compound & space group & case & theory & magnitude of the slip vector [Å] \\
\hline
tricopper germanide & Pmmn & [100](010) slip, between atomic planes 2.08 Å apart, axes b < c < a & DFT-r2SCAN & 5.235 \\
InN & P63mc & slip by [0001] on (10-10), between atomic planes 2.05 Å apart & DFT-r2SCAN & 5.722 \\
rhodium aluminide & Pm-3m & 1/2[1-11](110) slip, under 2% tensile biaxial strain in the plane & DFT-r2SCAN & 2.631 \\
GaAs & F-43m & slip by 1/6[11-2] on (111), in the glide set, under 2% tensile biaxial strain in the plane & DFT-r2SCAN & 2.360 \\